According to rev-vdW-DF2//r2SCAN+rVV10, the etch step *Ru + *OH + HF(g) → *Ru-F + H2O(g) (HF turning OH into H2O; once the site has reacted with 1 HF) on Ru(0001), with a quarter layer of O in hcp hollows (2×2) (in-plane supercell area: 1.01 nm2) (remark: not checked against measurements; a better way to the gas may need less) has a product desorption energy of 1.37 eV.
According to rev-vdW-DF2//r2SCAN+rVV10, the reaction O-Hf(NEtMe)3* + H2Se → O-Hf(NEtMe)2(SeH)* + HNEtMe (co-reactant's ligand exchange; following O-H* + Hf(NEtMe)4 → O-Hf(NEtMe)3* + HNEtMe; the grafted Hf is bonded to one O and one OH of the surface) on low-cristobalite SiO₂(101) with 4.9 single silanol groups per square nanometre (1.63 nm² simulation cell) (remark: not checked against measurements; includes a rearrangement after desorption; other bonds change too) has a desorption energy of the gaseous product of -0.59 eV.
At the RPBE//r2SCAN+rVV10 level, the etch step (*Si)2(*SiF)Si• + Cl2(g) → (*Si)2(*SiF)SiCl + Cl(g) (the dangling bond taking Cl from Cl2) on Si(100)-(2×1), with one F on each dimer atom (1.18 nm² cell) (remark: not checked against measurements; other bonds change too; the path was followed in a higher electronic state) shows a product desorption energy of 1.35 eV.
According to rev-vdW-DF2//r2SCAN+rVV10, the reaction O-H* + AlEt3 → O-AlEt2* + C2H6 (first ligand exchange) on hydroxylated monoclinic HfO₂(1̄11) surface with terminal and bridging OH densities of 2.3 and 2.3 nm⁻², respectively (1.31 nm² simulation cell) (remark: not checked against measurements; includes a rearrangement after desorption; other bonds change too) has a desorption energy of the gaseous product of -0.49 eV.
According to HSE06-D3(BJ)//r2SCAN+rVV10, the etch step *NH2 + *NH → *N + NH3(g) (NH3 forming from NH2 and a neighbouring NH; once the site has reacted with 3 HCl) on clean β-Si₃N₄(0001) surface (in-plane supercell area: 1.50 nm2) (remark: not checked against measurements; the surface is metastable, as it has a lower form) has a product desorption energy of 2.22 eV.
According to ωB97M-V//r2SCAN+rVV10, the etch step (*Si)2GeF2 + HF(g) + H2O(g) → (*Si)GeF3 + *SiH + H2O(g) (HF breaking the Ge-Si back bond, with H2O as the proton's relay; once the site has reacted with 1 HF) on Si₀.₅Ge₀.₅(100)-(2×1), with one H on each dimer atom (Ge site with initial d(Ge–F) = 1.74, 1.76 Å and d(Ge–Si) = 2.39, 2.39 Å, 1.22 nm² supercell) (remark: not checked against measurements; a better way to the gas may need less; one random arrangement of the alloy) has a product desorption energy of 0.42 eV.
At the rev-vdW-DF2//r2SCAN+rVV10 level, the reaction O-H* + O-Co(C5H5)* → (O)2Co* + CpH (later ligand exchange; following O-H* + CoCp2 → O-Co(C5H5)* + CpH; the grafted Co is bonded to one O and two OH of the surface) on hydroxylated alpha-Al₂O₃ (0001) surface with 15.3 bridging OH groups per square nanometre (1.37 nm² simulation cell) (remark: not checked against measurements; the reference surface isn't in its lowest form; the surface rearranged as it relaxed) shows a desorption energy of the gaseous product of 1.63 eV.